Computed values

| Crystal | Space group | Theory | Energy of formation [eV/atom] |
|---|---|---|---|
| Al3NP2 | P3m1 | PET-OMat-S (machine-learned potential) | -0.6 |